Simulation summary

the AgHfNb (100) surface (space group P4/nmm) (thickness t = 5.1 Å) was studied in PBEsol, where its density of states within about 0.2 eV of the Fermi level equals 0.929 states/eV per atom.
the AgInIrMg (110) surface (space group F4̄3m) (thickness t = 6.8 Å) was studied in r2SCAN+SOC (remark: doubtful), where its density of states within about 0.2 eV of the Fermi level equals 0.454 states/eV per atom.
Within r²SCAN, the CrRh₂ (010) surface (space group Cmcm) (thickness t = 20.5 Å) is found to have a density of states within about 0.2 eV of the Fermi level of 1.122 states/eV per atom.
the AsRhTe (010) surface (space group P2₁/c) (thickness t = 12.3 Å) was studied in PBEsol, where its density of states within about 0.2 eV of the Fermi level equals 0.341 states/eV per atom.